Formula	Case	Method	Remark	Transition-state energy (relative to the separated reactants) [eV]	Activation barrier (from the adsorbed state) [eV]
OH-terminated amorphous SiO2 (4.1 OH nm⁻²)	reaction [C5H13O2Si]* + Ru(tmm)(CO)3 → [C5H13O2Si]Ru(tmm)(CO)2* + CO (Ru(tmm)(CO)3 = tricarbonyl(trimethylenemethane)ruthenium) at a full inhibitor layer of trimethoxy(propyl)silane (bound by Si(nPr)(OMe)3 + H* → SiC5H13O2* + CH4O; 2.8 per nm²), less one molecule per cell,, 1.45 nm² cell	r2SCAN+rVV10	not checked against measurements; an unconfirmed saddle; one patch of a glass that a learned potential made; the slab has a lower form	1.32	2.16